Co cluster of 2 atoms on β-Si<sub>3</sub>N<sub>4</sub>(10-10) carrying 4.5 NH<sub>2</sub>/nm² and 4.5 NH/nm², lowest flat-lying form by r²SCAN+rVV10 (remark: may include a change of the surface itself) → smallest Co-Co separation within the cluster 2.37 angstrom, closest contact with a surface N atom 2.18 angstrom, net atomic charge summed over the cluster, Bader method 0.06 e, Hirshfeld net spin population N↑ − N↓ of the cluster 4.0 μB, cluster–substrate binding energy excluding the relaxation of the detached cluster (positive = bound) 2.27 eV